Calculated properties

| Formula | Space group | Functional | Result |
|---|---|---|---|
| Ta4AlPb | I422 | r²SCAN | mean atomic volume 18.7 Å3/atom |
| La<sub>2</sub>Ni<sub>2</sub>O<sub>5</sub> | C2/c | HSE | magnetic moment 0.22 μB/atom |